{"compound": "hydrogen interstitial (H_i) in a-InGaZnO4 quenched at a rate of 3 K/ps", "system": "168-atom supercell, sample 4", "method": "HISS + transition-state theory with r²SCAN prefactors", "remark": "a learned potential made the glass; the activation energy is too high, to judge by measurements", "log10 of the defect diffusivity in cm²/s, charge +1, 100 °C": -18.7, "log10 of the defect diffusivity in cm²/s, charge +1, 200 °C": -15.1, "log10 of the defect diffusivity in cm²/s, charge +1, 300 °C": -12.7, "log10 of the defect diffusivity in cm²/s, charge +1, 400 °C": -11.0}